First-principles data

With LDA, we obtain for H6InGaN2F6 (Cm) (-2% biaxial strain in the (001) plane) a me* of 0.56 m_e.